DFT results

* orthorhombic Al3GaSb2As2 (Pmm2): DFT-PBEsol compression modulus 61 GPa
* cubic Rb4ZrSe4 (P-43m): DFT-PBEsol compression modulus 16 GPa
* tetragonal silver gallium disulfide: DFT (LDA) compression modulus 79 GPa; vs observed: bulk modulus = 60 GPa (chalcopyrite)
* fcc lanthanum metal (Fm-3m): PET-OMat-S (machine-learned potential) compression modulus 21 GPa; vs observed: bulk modulus = 24.8 GPa (fcc)